Calculated properties

DFT-PBEsol run on 4-atom palladium nucleus on the clean RuO2(110) surface, most stable three-dimensional or standing geometry (remark: the slab's magnetism may be an artefact) finished: shortest Pd-Pd distance within the cluster = 2.50 Å, shortest distance to a surface O atom = 2.01 Å, net Bader charge on the cluster = 0.73 e, net Hirshfeld spin moment on the cluster = 0.0 μB, adhesion energy against the free cluster frozen in this shape (positive if bound) = 5.58 eV
r2SCAN+rVV10 run on Pd_5 supported on β-Si3N4 (10-10) with 4.5 NH2 per nm² and 4.5 NH per nm², most favorable lying-down configuration (remark: the flat form isn't level) finished: shortest Pd-Pd distance within the cluster = 2.52 Å, shortest distance to a surface N atom = 2.18 Å, net Bader charge on the cluster = -0.34 e, net Hirshfeld spin moment on the cluster = 1.8 μB, adhesion energy against the free cluster frozen in this shape (positive if bound) = 4.21 eV